First-principles data

Q: What does r2SCAN give for AgRhS2 in R3m?
A: The ρ is 6.29 g/cm^3 and the energy relative to the most stable decomposition products is 38 meV/atom.

Task: estimate the r²SCAN+rVV10 result for Cu₂I₄LiRb in I222.
Answer: ρ 4.33 g/cm^3, energy relative to the most stable decomposition products 71 meV/atom and cohesive energy Ec 2.87 eV per atom